PBE0 predicts that wurtzite SiC has a theoretical smallest direct gap of 5.782 eV. In experiments on SiC (3C, F-43m), the smallest direct gap is 6.0 eV (298 K).